Calculated properties

r2SCAN with semicore states predicts that a Zn atom (bonded to 4 O at 1.90 to 2.08 Å) in amorphous Ga-Zn oxide (Ga:Zn = 1:2) (defect-free, quenched sample 7) (remark: such values missed their lab check; a learned potential made the glass; the sign means little, as η is near 1) has a quadrupole coupling C_Q of ⁶⁷Zn of -16.5 MHz. HSE06 gives Mg_Si–F_i in 4H-SiC (P63mc, hexagonal) (most favourable atomic arrangement for each defect charge) (remark: not checked against measurements) a lowest principal value of the elastic dipole (positive if it expands the crystal) (charge -1, Fermi level at the valence band top) of 17.7 eV, a middle principal value of the elastic dipole (positive if it expands the crystal) (charge -1, Fermi level at the valence band top) of 18.1 eV and a highest principal value of the elastic dipole (positive if it expands the crystal) (charge -1, Fermi level at the valence band top) of 33.8 eV. HSE06 predicts that F_O–V_In in bixbyite In2O3 (6-coordinate In site, mean In–O bond length 2.19 Å, spin-only moments 2 μB (charge +2) and 1 μB (charge +1)) (remark: the same atoms are lower as another defect; the carrier changes its orbital on the way; the host also self-traps holes; from an extrapolated curve; such barriers missed their lab check, and real ones can be far lower) has a classical capture barrier from the configuration-coordinate curves (hole capture at charge +1) of 0.04 eV. RPBE//rev-vdW-DF2 gives the reaction Hf(CH3O)(MeCp)2(CH3)* → Hf(MeCp)2(CH3)* + CH3O* on Si-terminated HfSi(210) (axes b < c < a) (remark: DFT didn't follow the whole path; the reactant is unbound in this method, so this means little) an activation barrier from the adsorbed reactant of 0.44 eV. r2SCAN predicts that an O atom (bonded to 3 In and 1 Ga; 3.98 Å from the defect) at interstitial H (charge -1; as a hydroxyl; nearest metals Ga at 2.4 Å, In at 2.6 Å, Ga at 2.8 Å, In at 3.0 Å and In at 3.1 Å) in amorphous oxide of In and Ga in the atomic ratio 2:1 (remark: such values missed their lab check; a learned potential made the glass; metals trap two of the electrons, and in HSE06 such forms are almost never as stable as charge +1) has a quadrupole coupling C_Q of ¹⁷O of 2.53 MHz and a field-gradient asymmetry η of 0.72. ωB97M-V/C-PCM//B3LYP-D4 gives the aqueous cleavage of the Si-Si bond of SiF3-Si(GeH3)3 (a cluster model of SiGe) by OH⁻ (3 further explicit waters, etchant at 1 mol/L, associative path) (remark: this method missed its lab check) a Gibbs energy of the fourth transition state relative to the separated reactants (H transfer, 25 °C) of -57.8 kJ/mol and a Gibbs energy of the product complex relative to the separated reactants (25 °C) of -169.4 kJ/mol. ωB97X-D3(BJ) gives gaseous Ge(Me-amd)2⁻ (doublet, rearranged, anion of: bis(N,N'-dimethylacetamidinato)germanium) (remark: the ion is at best metastable) a shortest Ge-N distance of 1.959 Å. PBEsol on r2SCAN geometries predicts that vacancy-mediated Fe diffusion in RuSi (Pm-3m, cubic) (Si-site substitutional–vacancy pair, vacancy also on the Si site) (remark: the same calculation in r2SCAN missed its lab check) has an activation energy of diffusion at a fixed vacancy concentration of 3.18 eV. r2SCAN ΔSCF on HSE06 geometries predicts that a Si atom (bonded to 3 C at 1.83 to 1.88 Å and 1 N at 1.90 Å; bonded to the added N; 1.0 Å into the 4H-SiC from the interface at the Si face (0001) of 4H-SiC) at a C dangling bond (backed by three Si, a C adatom over a second-layer C) with N in place of the C (charge +2; 0.1 Å into the 4H-SiC from the interface at the Si face (0001) of 4H-SiC) in a stack of SiO2 on the (0001) and (000-1) surfaces of 4H-SiC (remark: atoms' shifts narrowly missed their lab check; one small model of the interface; a final state kept from drawing electrons into an empty level; the frozen core made Si's shifts 12% too large in test molecules) has a core-level Si 2p binding-energy shift (relative to the same atom without the defect) of 2.17 eV. binary-encounter-Bethe (BEB) theory on G0W0 levels//ωB97X-D3(BJ) predicts that gaseous AlMe2(CF3) (name: dimethyl(trifluoromethyl)aluminium) (remark: not checked against measurements) has a total electron-impact ionization cross section at 12 eV of 0.189 Å², a total electron-impact ionization cross section at 15 eV of 0.977 Å², a total electron-impact ionization cross section at 20 eV of 3.75 Å², a total electron-impact ionization cross section at 30 eV of 8.34 Å², a total electron-impact ionization cross section at 50 eV of 12.5 Å² and a total electron-impact ionization cross section at 70 eV of 13.8 Å². r2SCAN predicts that Mg_Ga–Si_Ga in β-Ga2O3 (charge 0, at a 6-fold site of Ga and a 4-fold site of Ga, C1 symmetry, atom: the defect's Si, with 4 O as neighbours) has a single-atom (Einstein) wavenumber (stiffest axis, with all other atoms held) of 676 cm-1, a single-atom (Einstein) wavenumber (middle axis, with all other atoms held) of 633 cm-1 and a single-atom (Einstein) wavenumber (softest axis, with all other atoms held) of 599 cm-1. PBEsol gives the band of the Si-O stretch of OH bonded to Si (mixed with the motion of the slab's own bonds; Si-O stretch of O bonded to Mo and Si; the higher in wavenumber of 2 such; 4 modes per cell) at the reacting site after the step O-H* + O-MoOCl3* → (O)2MoOCl2* + HCl (earlier: MoOCl4 binds at O-H and loses Cl as HCl) on a-SiO2 with 4.1 surface OH sites per nm² (cell area 1.5 nm²) (remark: not checked against measurements; one small patch, and a learned potential made the glass; another conformer than in r2SCAN+rVV10; the product may have lower forms) an infrared intensity (per cell, field normal to the surface) of 390 km/mol. r2SCAN+rVV10 gives non-polar orthorhombic (Pbcn) HfO2 with Al on 12.5% of the cation sites and W on 6.25% of the cation sites (stress-free, one quasi-random Hf26Al4W2O64 cell) an effective coordination number of Al of 5.5, a mean bond length of Al of 1.940 Å, an effective coordination number of Hf of 5.7, a mean bond length of Hf of 2.072 Å, an effective coordination number of W of 5.3 and a mean bond length of W of 1.891 Å. r2SCAN+rVV10 gives the reaction SiH3(NiPr2) → SiH3* + NiPr2* (dissociative adsorption) on W(110) clean surface (1.13 nm² surface cell) (remark: this method missed its lab check on barriers) an activation barrier (from the adsorbed state) of 0.54 eV, a transition-state energy (relative to the separated reactants) of -3.14 eV and a reverse barrier of 0.22 eV. HISS predicts that an O vacancy with added F near the interface of SiO2 on Si0.75Ge0.25(001) strained to Si (0.3 Å into the Si0.75Ge0.25 from interface 1) (remark: one site in one model; not checked against measurements) has a passivation reaction energy (negative if exothermic) exchanging atoms with F2 molecules (Fermi level at mid-gap of Si0.75Ge0.25) of -4.03 eV and a passivation reaction energy (negative if exothermic) from HF, releasing 1/2 H2 (Fermi level at mid-gap of Si0.75Ge0.25) of -0.99 eV. RPBE on r2SCAN geometries gives the point defect Re_Si in TiSi2 (Fddd, orthorhombic) (remark: not checked against measurements) a solution energy (against bulk Re and bulk Si) of 1.62 eV. TASK on r2SCAN geometries gives AlSb (F-43m) with Mg on 3.12% of the Al sites (5.4×10²⁰ cm⁻³) (periodic array of neutral dopants, at the undoped r2SCAN+rVV10 lattice, no spin-orbit coupling) (remark: the same calculation in HSE06 missed its lab check) an optical effective mass (undoped host with as many holes in rigid bands) of 0.409 m_e and a unscreened plasma energy (undoped host with as many holes in rigid bands) of 1.34 eV. PBE0-D3(BJ)//ωB97X-D3(BJ) gives the gas-phase dissociative electron attachment e⁻ + Pd(MeCp)(allyl) → Pd(allyl) + MeCp⁻ (remark: not checked against measurements) a thermochemical threshold energy at 0 K of 1.49 eV. rev-vdW-DF2 predicts that 4-atom Sn nucleus on a substrate-free MoS2 monolayer with one S vacancy for every 16 top S sites (adsorption only, no surface reaction) (remark: the same calculation in r2SCAN+rVV10 missed its lab check; the program warned about an electronic state; the flat form isn't level) has an energy of the heaped or upright form less the flat-lying form of 0.25 eV. rev-vdW-DF2//r2SCAN+rVV10 predicts that the ligand transfer F* + HI → I* + HF, which hands I to a top Al atom (originally bonded to 2 O and 2 F) on fluorinated α-Al2O3(0001), with 10.2 F per nm² (1.37 nm² cell) (remark: not checked against measurements; the starting site has a lower form) has an adsorption energy before reaction (negative if bound) of -0.23 eV, a reaction energy (from the separated reactants to the separated products) of 0.29 eV, a reaction energy (from the separated reactants to the adsorbed products, before desorption) of 0.15 eV and a desorption energy of the gaseous product of 0.13 eV. LAK on r2SCAN geometries gives a Ga atom (bonded to 4 O; to 5 O without the defect; 2.49 Å from the defect) at an O vacancy holding two H (charge 0; as two H on metals; the missing O was bonded to 2 In and 2 Ga; nearest metals Ga at 2.2 Å, In at 2.3 Å, In at 2.4 Å, Ga at 2.5 Å and In at 3.4 Å) in amorphous multicomponent oxide with In, Ga and Zn cations in a mole ratio of 2:3:1 (remark: such values missed their lab check; a learned potential made the glass; the sign means little, as η is near 1) a quadrupole coupling C_Q of ⁷¹Ga of 14.4 MHz. DD-PBE0 on HSE06 geometries predicts that Sn_Ga–H_i in wurtzite GaN (P63mc, hexagonal) (charge +1, spin 1/2, about Cs symmetry, nucleus: Sn with 3 N at 2.07 to 2.08 Å, part of the defect and with the most spin) (remark: this charge is never the stable one; the isotropic part lacks core polarization) has an isotropic ¹¹⁹Sn hyperfine coupling a of -10772 MHz and an axial ¹¹⁹Sn hyperfine coupling b (A∥ = a + 2b) of -291 MHz. r2SCAN+rVV10 gives the etch step ClF3(g) → ClF2 (on 1 As and 1 In) + F (on 1 In) (ClF3 breaking its Cl-F bond) on clean InAs(110) surface (1.57 nm² surface cell) (remark: not checked against measurements) a reaction energy (from the separated reactants to the product) of -3.78 eV. r2SCAN gives the point defect Li_Al in OsAl (Pm-3m, cubic) a Bader charge of Li of 0.83 e, a magnetic moment of Li of 0 μB, a relaxation volume of -2.2 Å³, a shortest Li-Os distance of 2.58 Å and a shortest Li-Al distance of 2.98 Å.